{"formula": "orthorhombic CuAgSb2S4", "sg": "Pmn2_1, No. 31", "xc": "DFT-HSE06", "mean nearest-neighbour (NN) distance of silver for a coordination number of 4 [angstrom]": 2.562}
{"formula": "tetragonal ordered Rb0.5K0.5MgSb", "sg": "P4mm, No. 99", "xc": "DFT-r2SCAN", "a [angstrom]": 4.853, "cell length c [angstrom]": 8.451, "D_calc [g/cm³]": 3.477, "⟨dNN⟩ [angstrom]": 3.176, "mean nearest-neighbour (NN) distance of antimony for a coordination number of 4 [angstrom]": 2.926}
{"formula": "ZrPdIn2", "case": "(001) slab, roughly 10 angstroms thick, using the ordered phase's crystallographic axes, outermost indium atoms replaced by thallium", "xc": "DFT-PBEsol", "DOS within ~0.2 eV of EF [states/eV per atom]": 0.585}
{"formula": "vacancy-ordered double perovskite Rb2ZrCl6", "sg": "Fm-3m", "xc": "sX-LDA", "calculated Eg [eV]": 4.62}
{"formula": "tetragonal RhPtGa4", "sg": "P4/mmm, No. 123", "xc": "optPBE-vdW", "remark": "doubtful", "DOS within ~0.4 eV of EF [states/eV per atom]": 0.459}
{"formula": "NiAs-type ZrTe", "sg": "P6_3/mmc, No. 194", "xc": "r²SCAN+SOC", "DOS within ~0.4 eV of EF [states/eV per atom]": 0.433}
{"formula": "Zr3TiFe2As3", "sg": "Amm2", "xc": "PET-OMat-S (machine-learned potential)", "bulk modulus B0 [GPa]": 140}
{"formula": "L10 NiFe", "case": "(110) slab, slab thickness = 8.7 Å", "xc": "optB86b-vdW", "work function [eV]": 4.82}
{"formula": "monoclinic NbSn2Se3S3", "sg": "Cm, No. 8", "xc": "PET-OMAD-S (machine-learned potential)", "remark": "doubtful: it includes the strain energy of another functional's geometry", "mixing energy relative to NbSn2S6 and NbSn2Se6 in the C2/m structure [meV atom⁻¹]": -4.276}
{"formula": "triclinic In7P2As2Sb3", "sg": "P1, No. 1", "case": "neutral v_In (site 6 of 7), vs. pure elements, 28 atoms/cell", "xc": "MACE-MPA-0 (machine-learned potential)", "defect formation enthalpy ΔHf [eV]": 1.34}
{"formula": "MgZn5S5Se", "sg": "P3m1", "case": "Te substituting for Se, 1 in 4", "xc": "DFT-r2SCAN", "ΔE_sub [eV]": 1.00}
{"formula": "rhombohedral CdB2GeO6", "sg": "R-3, No. 148", "case": "Be_B, 1 in every 8 substituted", "xc": "LMBJ", "net spin magnetization integrated over the cell [Bohr magnetons]": 1, "maximum local spin moment [Bohr magnetons]": 0.297}
{"formula": "tetragonal MgSc2Fe", "sg": "P4/mmm, No. 123", "case": "(110) slab, slab thickness = 6.6 Å", "xc": "MS1", "work function [eV]": 3.58}
{"formula": "Ba2Al3", "sg": "P-1", "case": "neutral Al vacancy (site 1 of 2), 30-atom cell, Ba-rich", "xc": "DFT-HSE06", "remark": "doubtful: it includes the strain energy of another functional's geometry", "defect formation enthalpy ΔHf [eV]": 0.55}
{"formula": "monoclinic CoPS", "sg": "P2_1/c, No. 14", "case": "(110) slab, slab thickness = 11.3 Å", "xc": "DFT (LDA)", "remark": "doubtful: it includes the strain energy of another functional's geometry", "γ_surf [J m⁻²]": 2.07}
{"formula": "tetragonal Ti4AuIn3", "sg": "P4/mmm, No. 123", "case": "Zn_In (site 2 of 2), 1 in every 12 substituted", "xc": "DFT-PBEsol", "ΔE_sub [eV]": 0.15}